DFT results

Q: What does r²SCAN give for In6Se7 (P21/m) (remark: doubtful: it includes the strain energy of another functional's geometry)?
A: The ΔHf is -0.6 eV per atom.

Task: estimate the GGA-PBEsol result for Al3S4 (Fd-3m).
Answer: ΔHf -1.0 eV per atom